DFT results

When BaCdPF (space group P4/nmm) is calculated with HSE06, the calculated band gap is 1.87 eV. When Sr2GdRuO6 (space group P21/c) is calculated with r2SCAN, the calculated band gap is 1.11 eV. When Ca₂YSe₃ (space group P3̄m1) is calculated with r2SCAN, the calculated band gap is 0.00 eV. We ran r2SCAN on ScAl₃N₄ (space group Amm2) and found that its calculated band gap is 3.37 eV.